First-principles data

According to HSE06 ΔSCF on r2SCAN+rVV10 geometries, a C atom (in a molecule with no bond to the surface; bonded to 2 H, O and C; one of 3 alike) of intact adsorbed (3-aminopropyl)triethoxysilane on α-cristobalite SiO2(101) with 2.4 OSiMe3 and 2.4 OH per nm² (coverage 0.61 per nm²) (remark: not checked against measurements; one of several forms of this termination) has a core-level C 1s binding-energy shift (relative to C bonded to 2 H, O and C in gaseous APTES) of -0.32 eV.
According to r2SCAN ΔSCF on r2SCAN+rVV10 geometries, a C atom (in C9H21O3Ti; bonded to H, O and 2 C; one of 3 alike) of the adsorbed product of the step N-H* + Ti(OiPr)4 → N-Ti(OiPr)3* + iPrOH on β-Si3N4(0001) with 6.0 NH2 and 6.0 NH per nm² (coverage 0.67 per nm²) (remark: not checked against measurements; the product may have lower forms) has a core-level C 1s binding-energy shift (relative to C bonded to H, O and 2 C in gaseous Ti(OiPr)4) of -0.96 eV and an initial-state part of the C 1s shift (relative to C bonded to H, O and 2 C in gaseous Ti(OiPr)4) of -0.13 eV.
At the RPBE ΔSCF on r2SCAN+rVV10 geometries level, a C atom (bonded to N and 3 C; one of 2 alike) of intact adsorbed SiH2(NHtBu)2 on pristine ruthenium (0001) substrate (0.63 nm⁻² coverage) (remark: not checked against measurements; at best metastable, as a reacted form is lower) shows a core-level C 1s binding-energy shift (relative to C bonded to N and 3 C in gaseous SiH2(NHtBu)2, after adding the adsorbate-free surface's work function) of -0.64 eV.
At the HSE06 ΔSCF on r2SCAN+rVV10 geometries level, a C atom (in C4H12NSi; bonded to 3 H and N; one of 2 alike) of reacted SiMe2(NMe2)2 (split into C4H12NSi (on Al and O) and C2H6N (on Al)) on clean (0001)-oriented α-Al2O3 surface (0.73 nm⁻² coverage) (remark: not checked against measurements; other products may be lower) shows a ΔBE(C 1s) relative to C bonded to 3 H and 1 N in Me2Si(NMe2)2(g) of -0.11 eV.
According to PBEsol ΔSCF on r2SCAN+rVV10 geometries, a C atom (in C2H6In; bonded to 3 H and In; one of 2 alike) of the adsorbed product of the step InMe3 → InMe2* + Me* on pristine tungsten (110) substrate (0.88 nm⁻² coverage) (remark: not checked against measurements; the product may have lower forms) has a work-function-corrected C 1s BE shift (adsorbate-free surface Φ added) relative to C coordinated to 3 H and one In in trimethylindium (TMI) vapor of -1.48 eV.
According to PBEsol ΔSCF on r2SCAN+rVV10 geometries, a C atom (in CO; bonded to O, and to 3 Rh of the surface; one of 2 alike) of the adsorbed product of the step Co(C5H5)(CO)* → Co(C5H5)* + CO* (earlier: CoCp(CO)2 dissociates at its bond to CO) on bare Rh(111) (coverage 1.01 per nm²) (remark: not checked against measurements; may be in another magnetic state; the product may have lower forms) has a vacuum-referenced C 1s binding-energy shift ΔE_b (adsorbate-free work function φ added) from C attached to O and Co in gaseous (η⁵-C₅H₅)Co(CO)₂ of -2.16 eV.
According to RPBE ΔSCF on r2SCAN+rVV10 geometries, a C atom (bonded to 3 H and Si) of intact adsorbed SiMeCl3 on pristine TiN(100) (0.86 nm⁻² coverage) (remark: not checked against measurements; at best metastable, as a reacted form is lower) has a core-level C 1s binding-energy shift (relative to C bonded to 3 H and Si in gaseous SiMeCl3, after adding the adsorbate-free surface's work function) of -3.17 eV.
According to r2SCAN ΔSCF on r2SCAN+rVV10 geometries, a C atom (bonded to H and 2 O) of intact adsorbed HCOOH on pristine GaAs(110) (0.74 nm⁻² coverage) (remark: not checked against measurements; less sure, as electrons probably drifted into a level that the hole pulls down) has a C 1s core-electron binding energy shift (ΔCEBE) from C attached to H and 2 O in gaseous HCOOH of -2.23 eV and a final-state (screening) contribution to the C 1s binding-energy shift relative to C bonded to H and 2 O in gaseous HCOOH of -3.83 eV.
At the r2SCAN ΔSCF on r2SCAN+rVV10 geometries level, a C atom (in C6H18HfN3; bonded to 3 H and N; one of 6 alike) of the adsorbed product of the step Ge-H* + Hf(NMe2)4 → Ge-Hf(NMe2)3* + HNMe2 on H-terminated Ge(100)-(2×1) (one H per dimer atom) (0.78 nm⁻² coverage) (remark: not checked against measurements; the product may have lower forms) shows a core-level C 1s binding-energy shift relative to C bonded to 3 H and N in gaseous Hf(NMe2)4, a mean over 8 such atoms of -0.01 eV, an initial-state component of the C 1s core-level shift (CLS) with respect to C bonded to 3 H and N in the free Hf(NMe2)4 molecule, averaged over the 8 such atoms of 0.97 eV and a final-state (screening) contribution to the C 1s core-level shift relative to C bonded to 3 H and N in gaseous Hf(NMe2)4, a mean over 8 such atoms of -0.98 eV.
At the HSE06 ΔSCF on r2SCAN+rVV10 geometries level, a C atom (bonded to H and 2 C; one of 5 alike) of intact adsorbed aniline on hydroxylated m-ZrO2(-111) at a bridging OH coverage of 4.5 nm⁻² (0.75 nm⁻² coverage) (remark: not checked against measurements; a bond of the surface opens) shows a core-level C 1s binding-energy shift relative to C bonded to H and 2 C in gaseous aniline, a mean over 5 such atoms of -0.60 eV.
At the HSE06 ΔSCF on r2SCAN+rVV10 geometries level, a C atom (bonded to 2 C and N) of intact adsorbed aniline on Si0.5Ge0.5(100)-(2×1):Cl with one Cl per dimer atom (0.82 nm⁻² coverage) (remark: not checked against measurements; one random arrangement of the alloy) shows a ΔE_B(C 1s) relative to C bound to N and 2 C in aniline(g) of 0.13 eV.
At the PBEsol ΔSCF on r2SCAN geometries level, a F_C-C_Si pair in 4H-carborundum (P6_3mc, no. 186) (4H polytype, charge -3, on the Si site with 4 C at 1.89 to 1.90 Å, atom: C with 1 F at 1.42 Å and 3 Si at 1.86 to 1.87 Å, 1.4 Å from the defect) (remark: such values missed their lab check) shows a C 1s binding energy shift with respect to the corresponding site in the pristine bulk of 0.38 eV and a C 1s core-level shift with respect to the site-averaged pristine bulk value of 0.41 eV.
According to r2SCAN ΔSCF on HSE06 geometries, a C atom (bonded to 1 C at 1.34 Å and 3 Si at 1.96 to 1.99 Å; bonded to the added C; 0.2 Å into the 4H-SiC from the interface) at interstitial C (charge +1; spin moment 1 μB; 1.1 Å into the amorphous SiO2 from the interface) in a stack of SiO2/4H-SiC(1-100) (remark: atoms' shifts narrowly missed their lab check; one small model of the interface; the mean of any spin-split line; includes a wider rearrangement of the stack; atoms move off their sites) has a C 1s CLS vs. the mean BE inside defect-free 4H-SiC of 2.88 eV.
According to PBEsol ΔSCF on r2SCAN+rVV10 geometries, a C atom (bonded to 3 H and C; one of 8 alike) of intact adsorbed Ti(OiPr)4 on hydroxylated monoclinic HfO2(-111), with 2.3 terminal OH and 2.3 bridging OH per nm² (coverage 0.57 per nm²) (remark: not checked against measurements) has a core-level C 1s binding-energy shift (relative to C bonded to 3 H and C in gaseous Ti(OiPr)4) of -0.44 eV.